Calculated properties

When InAlO3 (space group R3c) is calculated with GGA-PBE, the Hill shear modulus is 95.14 GPa, the Hill-averaged Young's modulus is 240.7 GPa, the elastic modulus C11 is 353.0 GPa, the elastic modulus C12 is 144.7 GPa and the elastic modulus C13 is 84.75 GPa.